Computed values

tetragonal SnGaY (I4_1md) was studied in r2SCAN, where its reflectance at 450 nm equals 47 %, its reflectance at 550 nm equals 51 %, its reflectance at 633 nm equals 59 % and its reflectance at 650 nm equals 59 %.
tetragonal InPtRh2 (I4/mmm) was studied in r2SCAN, where its reflectance at 450 nm equals 60 %, its reflectance at 550 nm equals 65 %, its reflectance at 633 nm equals 66 % and its reflectance at 650 nm equals 65 %.
monoclinic Al2Ga4La3 (C2/m) was studied in r2SCAN, where its reflectance at 450 nm equals 48 %, its reflectance at 550 nm equals 45 %, its reflectance at 633 nm equals 45 % and its reflectance at 650 nm equals 46 %.
Within r2SCAN, tetragonal Ta2Ba3O7 (I4/mmm) is found to have a reflectance at 450 nm of 3 %, a reflectance at 550 nm of 3 %, a reflectance at 633 nm of 56 % and a reflectance at 650 nm of 67 %.